[LDA (VWN)] Pt3Fe in Cmmm, +1.5% biaxial strain in the (001) plane: mean density of states in a window of roughly ±0.2 eV centred on E_F = 1.050 states/eV per atom, DOS spin polarization near E_F = -33.70 %, largest local spin magnetic moment μ_spin = 3.092 μB [measured: unstrained Pt3Fe (Cu3Au type, Pm-3m): ordered moment 3.3 μB (for Fe, atomically ordered, neutron diffraction)]
[PET-MAD-S 1.6 (machine-learned potential)] Al1 Ga4 In1 P6 in P3m1, No. 156: ΔE_f = -0.5 eV per atom
[DFT-PBEsol] ordered Ga₀.₂Al₀.₈P in Imm2, No. 44: lowest optical phonon frequency at Γ (imaginary shown as negative) = 88.38 cm-1, mean high-frequency relative permittivity = 8.755, n_avg (long-wavelength limit, mean over directions) = 2.959
[SevenNet-l3i5+D3(BJ) (machine-learned potential)] Ag1 F4 Li3 in R3̄m, No. 166: B_0 = 75 GPa